Computed values

Compound & Symmetry & Theory & Bulk modulus B$_0$ [GPa] \\
\hline
GdO$_2$ & #12 & r²SCAN & 150 \\